Task: estimate the r²SCAN+U result for cadmium nickel fluoride (CdNi₂F₇) (P2₁/c).
Answer: magnetic moment per atom 0.3 μ_B/atom